We ran DFT (PBEsol) on cubic BaSrTi2O6 (Fm-3m) and found that its mean electron effective mass is 0.56 m_e. When orthorhombic PtNiSi2 (Pmn2_1) (+1.5% [010] uniaxial strain) is calculated with DFT (PBEsol), the volume is 13.5 Å³/atom. We ran DFT (PBEsol) on cubic PbHfO3 (Pm-3m) (lattice fixed to that of PbTiO3) and found that its mean distance to the nearest neighbour is 2.121 Å and its mean distance from the Hf site to its 6 nearest neighbours is 1.959 Å. When hexagonal WMo2N3 (P6_3/mmc) is calculated with SevenNet-0 (machine-learned potential), the volume is 10.2 Å³/atom.